DFT results

Q: What does r²SCAN give for a Cu interstitial (Cuᵢ) in alpha-quartz silica (P3₂21) (in its lowest form at each charge) (remark: the supercell may bias an open shell's anisotropy; not checked against measurements)?
A: The lowest principal value of the elastic dipole (positive if it expands the crystal) (charge +2, Fermi level at the valence band top) is -2.0 eV, the middle principal value of the elastic dipole (positive if it expands the crystal) (charge +2, Fermi level at the valence band top) is -1.3 eV and the highest principal value of the elastic dipole (positive if it expands the crystal) (charge +2, Fermi level at the valence band top) is 3.6 eV.